{"formula": "Zr₃NbN₃(110)", "sg": "Cmcm, no. 63", "case": "d_slab = 12.6 Å", "xc": "PBEsol", "calculated bandgap energy [eV]": 0.00}
{"formula": "Sr₂CdSb₂(010)", "sg": "Cmc2₁, no. 36", "case": "d_slab = 8.8 Å", "xc": "r2SCAN", "calculated bandgap energy [eV]": 0.92}
{"formula": "HfZr4C4", "sg": "I4/m", "case": "(001) surface, 9.3 Å film", "xc": "r2SCAN+SOC", "calculated bandgap energy [eV]": 0.00}
{"formula": "Ta₂MoN₃(112̄0)", "sg": "P6̄m2, no. 187", "case": "d_slab = 5.8 Å", "xc": "r2SCAN", "calculated bandgap energy [eV]": 0.00}
{"formula": "Al₃As₂Sb(100)", "sg": "Pmn2₁, no. 31", "case": "d_slab = 12.4 Å", "xc": "rVV10", "calculated bandgap energy [eV]": 0.98}
{"formula": "CePd2Si2", "case": "(100) film, about 8 Å thick, with La for the outermost Ce", "xc": "HSE06", "calculated bandgap energy [eV]": 0.00}
{"formula": "Hf₂Si(101̄0)", "sg": "P6̄2m, no. 189", "case": "d_slab = 12.5 Å", "xc": "HSEsol", "calculated bandgap energy [eV]": 0.00}
{"formula": "Zr2W2C3", "sg": "R-3m", "case": "(11-20) surface, 4.7 Å film", "xc": "r2SCAN", "calculated bandgap energy [eV]": 0.00}
{"formula": "HfSi₃Ge₃C₇", "sg": "Cm, no. 8", "xc": "GW (G0W0@r2SCAN)", "calculated bandgap energy [eV]": 2.16}
{"formula": "Zn2Ga4SeS7", "sg": "Pm", "xc": "LDA", "remark": "doubtful: the gap is so narrow that the bands may be crossed or inverted", "calculated bandgap energy [eV]": 0.06}
{"formula": "Ag₂Ga₂SSe₃", "sg": "C2, no. 5", "xc": "WC", "calculated bandgap energy [eV]": 0.62}
{"formula": "MgBeHg₆S₈", "sg": "F4̄3m, no. 216", "xc": "HSE06", "calculated bandgap energy [eV]": 1.40}